Task: estimate the optB88-vdW//rev-vdW-DF2 result for HCHO adsorbed on the Ru(0001) surface with 1.9 preadsorbed Cp ligands per nm² (simulation cell of 1.59 nm² in the surface plane) (remark: the same calculation in rev-vdW-DF2 missed its lab check on clean surfaces).
Answer: energy of adsorption (negative = exothermic) -1.31 eV

Task: estimate the r2SCAN+rVV10//rev-vdW-DF2 result for adsorbed HCOOH on Mo(110) with preadsorbed CO at 7.1 per nm² (simulation cell of 1.12 nm² in the surface plane) (remark: the same calculation in rev-vdW-DF2 missed its lab check on clean surfaces).
Answer: energy of adsorption (negative = exothermic) -1.73 eV and weakening of adsorption relative to the clean surface (positive if weaker) 0.21 eV

Task: estimate the RPBE//rev-vdW-DF2 result for CO2 adsorbed on (112)-oriented, Si-terminated tetragonal MoSi2 after prior adsorption of 12.1 O atoms/nm² (simulation cell of 1.24 nm² in the surface plane) (remark: the same calculation in rev-vdW-DF2 missed its lab check on clean surfaces; the surface itself rearranges; the layer rearranges into a higher form than its reference, and a lower one may exist; the layer has a lower arrangement that the search missed; may include a further rebuilding of the surface).
Answer: energy of adsorption (negative = exothermic) 0.45 eV and weakening of adsorption relative to the clean surface (positive if weaker) 0.56 eV

Q: What does r2SCAN+rVV10 give for adsorbed SiH2I2 on rutile TiO2(110) after fluorination to 5.2 terminal plus 5.2 bridging F per nm² (molecular adsorbate, areal density 0.87 nm⁻²) (remark: not checked against measurements; the gap nearly closes, so it's sensitive to the cell and method; depends on the slab's thickness; the surface is metastable, as it has a lower form; at best metastable, as a reacted form is lower in r2SCAN+rVV10)?
A: The adsorption energy, defined as E(adsorbate/surface) − E(surface) − E(free adsorbate) is -0.43 eV.

Q: What does RPBE//rev-vdW-DF2 give for Rh(acac)3 adsorbed on Zn-precovered Rh(111) (15.9 Zn/nm²) (1.57 nm² cell, acac: acetylacetonate) (remark: the same calculation in rev-vdW-DF2 missed its lab check on clean surfaces)?
A: The energy of adsorption (negative = exothermic) is 0.29 eV.